Computed values

cubic InLaF6 (space group Fm-3m), (001)-plane biaxial strain: +2% by PET-MAD-S 1.6 (machine-learned potential) (remark: without LO-TO splitting) -> highest-frequency Γ mode without LO–TO splitting 575 1/cm